Relaxed structures from a DFT study of interstitial Na at the threading edge (a-type) dislocation in AlN (P63mc)

They can include metastable forms and reference structures, such as a clean host or a free molecule. Learned potentials proposed many of the starting structures, and made any amorphous part.

The defect in the dipole's cell (Al340N340Na, net moment 1 μB), relaxed in r2SCAN:
681
Lattice="26.4386 0 -0.0002 1.6211 26.9622 -0.0001 0 0 9.9566" pbc="T T T"
Al 22.199 16.184 0.01
Al 20.91 18.921 0.037
Al 18.018 19.338 0.014
Al 19.794 22.088 0.014
Al 18.711 24.709 0.004
N 8.98 9.061 1.822
N 23.61 18.912 1.803
N 20.85 19.017 1.816
N 24.436 21.885 1.827
N 19.772 22.064 1.791
N 22.178 0.137 1.903
N 18.903 0.18 1.905
N 25.5 0.275 1.897
N 15.56 0.394 1.903
N 2.385 0.452 1.895
N 5.693 0.618 1.898
N 12.25 0.584 1.902
N 8.971 0.683 1.901
N 20.56 2.814 1.898
N 23.793 2.826 1.898
N 0.636 2.946 1.897
N 17.314 2.898 1.902
N 3.953 3.12 1.898
N 14.004 3.089 1.902
N 7.309 3.322 1.902
N 10.653 3.309 1.903
N 19.002 5.514 1.896
N 22.177 5.477 1.894
N 25.364 5.521 1.895
N 15.797 5.635 1.902
N 2.156 5.652 1.899
N 5.455 5.872 1.907
N 12.51 5.859 1.909
N 8.978 6.253 1.935
N 20.654 8.186 1.887
N 23.716 8.182 1.886
N 17.612 8.281 1.888
N 26.77 8.274 1.885
N 3.333 8.463 1.881
N 14.624 8.463 1.884
N 11.751 8.746 1.859
N 6.207 8.755 1.857
N 22.188 10.882 1.879
N 25.174 10.935 1.878
N 19.208 10.954 1.882
N 1.684 11.112 1.878
N 16.269 11.135 1.883
N 4.586 11.369 1.873
N 13.368 11.372 1.875
N 7.483 11.618 1.858
N 10.476 11.617 1.859
N 20.715 13.612 1.874
N 23.67 13.589 1.871
N 17.797 13.808 1.881
N 26.597 13.76 1.872
N 3.059 14.018 1.876
N 14.891 14.035 1.881
N 5.986 14.231 1.871
N 11.968 14.235 1.874
N 8.978 14.304 1.87
N 22.201 16.233 1.872
N 25.104 16.37 1.856
N 19.299 16.456 1.88
N 1.54 16.677 1.876
N 16.405 16.707 1.884
N 4.48 16.874 1.875
N 13.468 16.888 1.88
N 7.47 16.978 1.876
N 10.48 16.982 1.877
N 26.395 19.331 1.877
N 17.986 19.37 1.891
N 2.91 19.517 1.875
N 15.029 19.542 1.884
N 5.924 19.634 1.879
N 12.017 19.649 1.883
N 8.972 19.68 1.881
N 16.768 22.148 1.887
N 27.57 22.108 1.86
N 4.251 22.238 1.881
N 7.394 22.326 1.886
N 10.533 22.342 1.889
N 13.662 22.28 1.891
N 22.153 24.363 1.919
N 25.578 24.565 1.899
N 18.698 24.694 1.911
N 2.466 24.762 1.89
N 15.417 24.849 1.898
N 5.731 24.908 1.892
N 8.963 24.988 1.894
N 12.18 24.968 1.897
Al 18.926 1.996 2.478
Al 22.173 1.954 2.476
Al 25.458 2.069 2.477
Al 2.33 2.239 2.477
Al 15.619 2.184 2.481
Al 5.661 2.417 2.477
Al 12.295 2.385 2.48
Al 8.978 2.494 2.478
Al 20.581 4.615 2.48
Al 23.777 4.627 2.479
Al 0.568 4.736 2.48
Al 17.376 4.699 2.481
Al 3.845 4.904 2.482
Al 14.113 4.877 2.485
Al 7.209 5.111 2.501
Al 10.763 5.097 2.504
Al 19.102 7.312 2.484
Al 22.183 7.273 2.483
Al 25.272 7.316 2.483
Al 1.903 7.44 2.485
Al 16.049 7.429 2.487
Al 4.903 7.633 2.487
Al 13.057 7.624 2.488
Al 7.723 7.937 2.494
Al 10.233 7.93 2.494
Al 20.678 9.977 2.483
Al 23.695 9.972 2.482
Al 17.684 10.077 2.485
Al 26.701 10.066 2.482
Al 3.22 10.256 2.48
Al 14.739 10.262 2.482
Al 6.118 10.526 2.476
Al 11.84 10.521 2.477
Al 8.98 10.758 2.475
Al 19.206 12.739 2.483
Al 22.186 12.66 2.481
Al 25.176 12.714 2.479
Al 1.68 12.902 2.478
Al 16.279 12.932 2.482
Al 4.586 13.154 2.477
Al 13.371 13.16 2.48
Al 7.499 13.365 2.479
Al 10.458 13.366 2.48
Al 23.683 15.35 2.48
Al 20.693 15.381 2.483
Al 26.619 15.536 2.475
Al 17.787 15.599 2.486
Al 3.07 15.809 2.476
Al 14.884 15.828 2.482
Al 6.002 16.002 2.479
Al 11.952 16.008 2.482
Al 8.977 16.072 2.48
Al 22.164 17.982 2.479
Al 25.108 18.112 2.466
Al 19.356 18.255 2.481
Al 1.501 18.469 2.475
Al 16.456 18.503 2.485
Al 4.45 18.657 2.476
Al 13.496 18.672 2.481
Al 7.46 18.757 2.477
Al 10.487 18.761 2.479
Al 26.15 21.119 2.461
Al 18.274 21.163 2.451
Al 2.737 21.296 2.468
Al 15.181 21.325 2.479
Al 5.848 21.416 2.472
Al 12.081 21.433 2.477
Al 8.968 21.464 2.475
Al 23.964 23.636 2.467
Al 20.289 23.701 2.461
Al 17.005 23.926 2.473
Al 27.311 23.874 2.464
Al 4.138 24.02 2.469
Al 7.365 24.114 2.473
Al 10.565 24.131 2.475
Al 13.767 24.067 2.475
Al 22.153 26.227 2.473
Al 25.495 26.359 2.473
Al 2.387 26.543 2.473
Al 18.8 26.462 2.485
Al 15.486 26.64 2.477
Al 5.693 26.698 2.473
Al 8.964 26.785 2.475
Al 12.211 26.766 2.476
Al 23.593 20.505 2.578
Na 21.141 20.917 2.939
N 7.692 7.846 4.345
N 10.264 7.839 4.346
N 8.98 10.728 4.331
N 22.146 17.965 4.349
N 25.061 18.144 4.339
N 23.108 20.64 4.282
N 18.922 2.012 4.39
N 22.174 1.971 4.389
N 25.458 2.093 4.385
N 15.622 2.201 4.392
N 2.329 2.266 4.386
N 5.664 2.443 4.391
N 12.292 2.409 4.394
N 8.978 2.516 4.393
N 20.582 4.625 4.384
N 23.777 4.64 4.383
N 17.378 4.711 4.387
N 0.564 4.754 4.383
N 3.839 4.925 4.388
N 14.118 4.894 4.391
N 7.222 5.141 4.396
N 10.746 5.129 4.397
N 19.107 7.308 4.376
N 22.183 7.273 4.376
N 25.267 7.317 4.374
N 1.889 7.435 4.371
N 16.063 7.419 4.375
N 4.871 7.609 4.364
N 13.089 7.597 4.367
N 20.676 9.967 4.372
N 23.697 9.965 4.37
N 17.679 10.061 4.372
N 26.705 10.055 4.369
N 3.225 10.238 4.367
N 14.734 10.241 4.371
N 6.122 10.497 4.356
N 11.836 10.491 4.358
N 22.186 12.649 4.366
N 19.194 12.72 4.369
N 25.185 12.704 4.364
N 1.693 12.886 4.366
N 16.265 12.911 4.372
N 4.6 13.132 4.363
N 13.357 13.137 4.367
N 7.507 13.345 4.354
N 10.45 13.345 4.355
N 23.685 15.345 4.355
N 20.681 15.357 4.36
N 26.622 15.531 4.361
N 17.776 15.579 4.374
N 3.08 15.789 4.365
N 14.873 15.807 4.371
N 6.009 15.987 4.363
N 11.943 15.992 4.366
N 8.976 16.059 4.363
N 19.339 18.226 4.375
N 1.486 18.451 4.362
N 16.454 18.485 4.375
N 4.445 18.647 4.367
N 13.493 18.661 4.374
N 7.458 18.751 4.369
N 10.485 18.755 4.371
N 18.289 21.143 4.373
N 26.022 21.099 4.374
N 2.7 21.296 4.377
N 15.194 21.325 4.386
N 5.836 21.421 4.377
N 12.085 21.436 4.381
N 8.966 21.468 4.378
N 20.365 23.64 4.394
N 23.939 23.645 4.391
N 17.017 23.937 4.392
N 27.292 23.877 4.382
N 4.13 24.035 4.381
N 7.363 24.128 4.382
N 10.566 24.144 4.384
N 13.771 24.08 4.388
N 22.148 26.242 4.395
N 25.492 26.381 4.388
N 18.813 26.457 4.397
N 2.384 26.567 4.385
N 5.693 26.722 4.386
N 15.487 26.661 4.392
N 8.965 26.806 4.387
N 12.211 26.786 4.389
Al 5.441 5.881 4.942
Al 12.524 5.865 4.944
Al 8.978 6.309 4.863
Al 8.98 9.002 4.944
Al 18.898 0.203 4.967
Al 22.177 0.162 4.962
Al 25.499 0.302 4.964
Al 15.566 0.404 4.97
Al 2.384 0.478 4.965
Al 5.694 0.64 4.964
Al 12.251 0.603 4.966
Al 8.972 0.701 4.964
Al 20.559 2.831 4.966
Al 23.794 2.848 4.963
Al 17.313 2.919 4.965
Al 0.635 2.972 4.963
Al 3.952 3.146 4.962
Al 14.007 3.108 4.964
Al 7.31 3.347 4.957
Al 10.654 3.333 4.957
Al 19.006 5.523 4.965
Al 22.178 5.487 4.965
Al 25.361 5.534 4.963
Al 15.807 5.644 4.961
Al 2.145 5.665 4.959
Al 20.654 8.184 4.969
Al 23.715 8.182 4.968
Al 17.615 8.274 4.97
Al 26.766 8.27 4.967
Al 3.327 8.45 4.967
Al 14.631 8.447 4.969
Al 6.212 8.719 4.958
Al 11.748 8.71 4.959
Al 19.201 10.942 4.972
Al 22.187 10.875 4.972
Al 25.179 10.927 4.97
Al 1.693 11.098 4.968
Al 16.26 11.117 4.971
Al 4.6 11.346 4.965
Al 13.357 11.348 4.967
Al 7.495 11.588 4.963
Al 10.465 11.587 4.964
Al 20.705 13.599 4.974
Al 23.672 13.584 4.971
Al 26.607 13.749 4.968
Al 17.786 13.791 4.973
Al 3.076 13.995 4.966
Al 14.877 14.013 4.97
Al 6 14.21 4.966
Al 11.955 14.214 4.968
Al 8.979 14.288 4.966
Al 22.183 16.229 4.961
Al 19.301 16.446 4.978
Al 25.095 16.38 4.97
Al 1.55 16.653 4.965
Al 16.398 16.687 4.973
Al 4.489 16.857 4.967
Al 13.46 16.87 4.972
Al 7.474 16.966 4.968
Al 10.478 16.97 4.969
Al 23.534 18.971 4.973
Al 26.37 19.3 4.96
Al 18.001 19.35 4.972
Al 2.896 19.501 4.968
Al 15.037 19.528 4.977
Al 5.92 19.627 4.969
Al 12.019 19.641 4.973
Al 8.971 19.675 4.97
Al 24.285 21.856 4.989
Al 16.805 22.144 4.98
Al 27.505 22.092 4.975
Al 4.233 22.243 4.968
Al 7.391 22.333 4.968
Al 10.536 22.347 4.969
Al 13.674 22.282 4.973
Al 22.145 24.398 4.959
Al 25.564 24.583 4.961
Al 18.725 24.655 4.973
Al 2.456 24.779 4.964
Al 5.729 24.926 4.965
Al 15.425 24.861 4.971
Al 8.964 25.003 4.966
Al 12.183 24.981 4.968
Al 20.836 19.05 5.095
Al 19.867 21.92 5.144
N 11.752 8.746 6.838
N 6.207 8.754 6.835
N 8.981 9.061 6.8
N 7.483 11.618 6.837
N 10.477 11.617 6.838
N 23.671 13.588 6.847
N 5.986 14.231 6.849
N 8.978 14.305 6.848
N 22.201 16.212 6.821
N 25.092 16.396 6.846
N 23.582 18.972 6.823
N 26.384 19.319 6.841
N 22.176 0.138 6.879
N 18.903 0.182 6.884
N 25.493 0.266 6.876
N 2.38 0.445 6.874
N 15.565 0.386 6.88
N 5.691 0.615 6.876
N 12.253 0.58 6.88
N 8.971 0.681 6.88
N 20.56 2.814 6.876
N 23.793 2.826 6.875
N 0.634 2.943 6.875
N 17.314 2.898 6.88
N 3.952 3.118 6.876
N 14.005 3.086 6.88
N 7.309 3.321 6.88
N 10.654 3.308 6.882
N 19.002 5.514 6.875
N 22.178 5.477 6.872
N 25.364 5.52 6.873
N 15.797 5.635 6.88
N 2.155 5.651 6.877
N 5.454 5.872 6.885
N 12.511 5.859 6.887
N 8.977 6.253 6.913
N 20.654 8.186 6.865
N 23.716 8.182 6.864
N 17.613 8.282 6.866
N 26.77 8.274 6.863
N 3.333 8.463 6.859
N 14.625 8.464 6.863
N 22.188 10.882 6.857
N 25.174 10.935 6.856
N 19.208 10.955 6.86
N 1.683 11.115 6.857
N 16.271 11.139 6.862
N 4.586 11.369 6.851
N 13.369 11.373 6.854
N 20.715 13.613 6.853
N 17.805 13.821 6.862
N 26.594 13.768 6.853
N 3.059 14.019 6.854
N 14.894 14.037 6.859
N 11.97 14.236 6.852
N 19.329 16.494 6.864
N 1.539 16.677 6.854
N 16.413 16.711 6.861
N 4.479 16.874 6.854
N 13.472 16.888 6.859
N 7.47 16.978 6.854
N 10.482 16.982 6.856
N 20.954 19.152 6.923
N 18.016 19.37 6.854
N 2.899 19.513 6.853
N 15.044 19.54 6.865
N 5.92 19.633 6.857
N 12.022 19.648 6.862
N 8.972 19.679 6.86
N 24.187 21.812 6.889
N 19.92 21.983 6.943
N 16.815 22.132 6.878
N 27.471 22.07 6.87
N 4.224 22.23 6.865
N 7.388 22.324 6.866
N 10.535 22.341 6.868
N 13.675 22.276 6.871
N 22.146 24.384 6.887
N 25.549 24.538 6.877
N 2.449 24.745 6.871
N 18.722 24.666 6.878
N 15.427 24.84 6.88
N 5.725 24.903 6.871
N 8.962 24.986 6.873
N 12.183 24.966 6.876
Al 22.2 17.931 7.442
Al 25.072 18.164 7.448
Al 18.351 21.139 7.45
Al 25.955 21.068 7.437
Al 2.686 21.288 7.444
Al 5.834 21.415 7.45
Al 23.904 23.618 7.448
Al 20.339 23.683 7.446
Al 17.027 23.916 7.447
Al 27.281 23.85 7.445
Al 4.128 24.014 7.448
Al 22.152 26.233 7.45
Al 25.484 26.344 7.45
Al 18.806 26.445 7.449
Al 18.925 1.996 7.456
Al 22.174 1.954 7.454
Al 25.455 2.064 7.455
Al 2.327 2.234 7.455
Al 15.621 2.18 7.457
Al 5.66 2.415 7.456
Al 12.296 2.383 7.458
Al 8.978 2.493 7.457
Al 20.581 4.615 7.458
Al 23.777 4.626 7.457
Al 0.567 4.734 7.458
Al 17.375 4.699 7.46
Al 3.844 4.902 7.461
Al 14.113 4.876 7.462
Al 7.209 5.11 7.479
Al 10.764 5.096 7.482
Al 19.102 7.312 7.462
Al 22.183 7.273 7.461
Al 25.272 7.316 7.461
Al 1.903 7.44 7.463
Al 16.049 7.43 7.465
Al 4.902 7.632 7.465
Al 13.058 7.624 7.466
Al 7.723 7.937 7.472
Al 10.233 7.93 7.472
Al 20.678 9.977 7.461
Al 23.696 9.972 7.46
Al 17.685 10.078 7.463
Al 26.701 10.066 7.46
Al 3.219 10.257 7.458
Al 14.74 10.265 7.46
Al 6.118 10.525 7.454
Al 11.841 10.522 7.455
Al 8.98 10.758 7.453
Al 19.207 12.74 7.461
Al 22.187 12.66 7.458
Al 25.177 12.714 7.457
Al 1.678 12.907 7.456
Al 16.284 12.939 7.46
Al 4.586 13.154 7.455
Al 13.373 13.161 7.458
Al 7.499 13.366 7.458
Al 10.459 13.366 7.458
Al 23.684 15.346 7.454
Al 20.699 15.379 7.46
Al 17.805 15.62 7.459
Al 26.61 15.55 7.453
Al 3.067 15.81 7.455
Al 14.892 15.831 7.459
Al 6.001 16.003 7.457
Al 11.955 16.009 7.459
Al 8.978 16.072 7.458
Al 19.41 18.308 7.461
Al 1.482 18.471 7.451
Al 16.483 18.507 7.459
Al 4.443 18.658 7.454
Al 13.506 18.673 7.459
Al 7.458 18.757 7.456
Al 10.49 18.762 7.457
Al 22.83 20.538 7.476
Al 15.206 21.324 7.452
Al 12.087 21.433 7.455
Al 8.966 21.463 7.454
Al 7.362 24.112 7.452
Al 10.566 24.13 7.454
Al 13.773 24.064 7.454
Al 2.38 26.532 7.451
Al 15.49 26.635 7.455
Al 5.69 26.694 7.452
Al 8.964 26.784 7.453
Al 12.213 26.764 7.455
N 1.889 7.434 9.349
N 4.871 7.608 9.342
N 13.089 7.598 9.345
N 7.692 7.846 9.323
N 10.265 7.839 9.324
N 20.676 9.966 9.35
N 23.698 9.963 9.348
N 26.707 10.053 9.347
N 3.225 10.238 9.345
N 14.734 10.242 9.349
N 6.122 10.497 9.334
N 11.836 10.492 9.336
N 8.98 10.728 9.309
N 22.187 12.644 9.344
N 19.193 12.717 9.347
N 25.19 12.696 9.341
N 1.694 12.887 9.343
N 16.265 12.912 9.349
N 4.6 13.133 9.341
N 13.357 13.137 9.345
N 7.507 13.345 9.332
N 10.451 13.345 9.333
N 20.686 15.348 9.342
N 23.695 15.322 9.332
N 26.624 15.532 9.337
N 17.78 15.584 9.346
N 3.08 15.79 9.344
N 14.875 15.808 9.349
N 6.009 15.988 9.341
N 11.944 15.993 9.344
N 8.977 16.059 9.341
N 22.207 17.875 9.297
N 19.356 18.235 9.333
N 25.064 18.151 9.321
N 1.481 18.455 9.344
N 4.444 18.648 9.346
N 7.458 18.751 9.347
N 10.487 18.755 9.349
N 22.846 20.635 9.34
N 25.961 21.08 9.344
N 2.686 21.292 9.349
N 18.923 2.019 9.369
N 22.177 1.975 9.367
N 25.458 2.092 9.363
N 15.619 2.209 9.368
N 2.329 2.264 9.364
N 5.664 2.442 9.369
N 12.291 2.41 9.372
N 8.978 2.515 9.371
N 20.583 4.627 9.362
N 23.778 4.641 9.361
N 17.378 4.713 9.365
N 0.564 4.754 9.361
N 3.839 4.925 9.365
N 14.117 4.896 9.369
N 7.222 5.141 9.374
N 10.745 5.129 9.375
N 19.106 7.309 9.355
N 22.184 7.273 9.354
N 25.268 7.316 9.352
N 16.063 7.419 9.353
N 17.678 10.06 9.35
N 16.471 18.487 9.353
N 13.499 18.661 9.351
N 18.322 21.119 9.354
N 15.205 21.323 9.359
N 5.832 21.42 9.353
N 12.088 21.435 9.358
N 8.966 21.468 9.355
N 23.911 23.649 9.374
N 20.359 23.754 9.367
N 17.03 23.936 9.372
N 27.279 23.876 9.359
N 4.126 24.034 9.359
N 7.362 24.128 9.36
N 10.567 24.144 9.362
N 13.775 24.079 9.366
N 22.153 26.259 9.377
N 25.488 26.377 9.364
N 18.805 26.485 9.366
N 2.382 26.564 9.361
N 5.692 26.721 9.364
N 15.488 26.662 9.37
N 8.965 26.805 9.365
N 12.211 26.785 9.367
Al 8.978 6.309 9.841
Al 18.898 0.211 9.942
Al 22.18 0.167 9.94
Al 25.497 0.3 9.94
Al 15.561 0.417 9.947
Al 2.383 0.477 9.942
Al 5.694 0.639 9.942
Al 12.251 0.603 9.944
Al 8.972 0.7 9.942
Al 20.56 2.833 9.943
Al 23.795 2.849 9.942
Al 17.312 2.921 9.943
Al 0.635 2.971 9.941
Al 3.951 3.146 9.94
Al 14.005 3.112 9.942
Al 7.309 3.347 9.934
Al 10.653 3.333 9.935
Al 19.006 5.524 9.943
Al 22.178 5.487 9.943
Al 25.361 5.534 9.941
Al 15.806 5.645 9.939
Al 2.146 5.665 9.937
Al 5.441 5.881 9.92
Al 12.523 5.867 9.922
Al 20.654 8.183 9.948
Al 23.715 8.181 9.946
Al 17.615 8.274 9.948
Al 26.767 8.269 9.946
Al 3.327 8.449 9.945
Al 14.631 8.448 9.947
Al 6.212 8.719 9.936
Al 11.748 8.711 9.938
Al 8.98 9.002 9.923
Al 22.187 10.871 9.95
Al 25.181 10.922 9.948
Al 1.694 11.098 9.945
Al 16.26 11.118 9.948
Al 4.6 11.346 9.943
Al 13.357 11.349 9.946
Al 7.495 11.588 9.941
Al 10.465 11.588 9.942
Al 26.608 13.749 9.944
Al 17.786 13.792 9.949
Al 3.076 13.996 9.943
Al 14.877 14.013 9.948
Al 6.001 14.21 9.944
Al 11.956 14.215 9.946
Al 8.979 14.288 9.944
Al 25.094 16.379 9.935
Al 1.549 16.655 9.941
Al 4.489 16.857 9.945
Al 13.461 16.87 9.95
Al 7.474 16.966 9.946
Al 10.478 16.97 9.947
Al 23.526 18.978 9.899
Al 26.363 19.304 9.937
Al 2.894 19.502 9.943
Al 5.919 19.628 9.946
Al 12.022 19.641 9.95
Al 8.972 19.675 9.947
Al 24.217 21.826 9.878
Al 27.481 22.085 9.915
Al 4.226 22.241 9.939
Al 7.389 22.332 9.944
Al 10.538 22.346 9.947
Al 13.678 22.28 9.949
Al 22.15 24.421 9.947
Al 25.555 24.577 9.939
Al 2.452 24.776 9.94
Al 5.728 24.925 9.943
Al 15.426 24.862 9.948
Al 8.964 25.002 9.944
Al 12.184 24.981 9.946
Al 19.2 10.94 9.951
Al 20.705 13.59 9.953
Al 23.678 13.569 9.951
Al 19.304 16.438 9.955
Al 16.4 16.687 9.951
Al 15.044 19.526 9.953
Al 16.807 22.141 9.952
